First-principles data

With HSE06 at r2SCAN's lattice, we obtain for the (Si_C + Si_C) complex in 4H-SiC (4H polytype, charge +1, Cs symmetry, local vibrational mode: the 2nd highest of 3, in a phonon gap) (remark: its lab check passed, but had no case like this) a harmonic frequency of 666 1/cm.
With r2SCAN+rVV10, we obtain for a gain peak (mostly the bend of OH bonded to Si; the higher in wavenumber of 2 such) in the infrared difference spectrum (after less before, reacting groups only, field normal to the surface, 20 cm-1 line width) of the step O-H* + SiMe3(NEt2) → O-SiMe2(NEt2)* + CH4 on α-cristobalite SiO2(101) with 4.9 single silanols per nm² (1.6 nm² cell) (remark: such values missed their lab check in r2SCAN+rVV10; the product may have lower forms) a harmonic vibrational frequency of 1269 1/cm.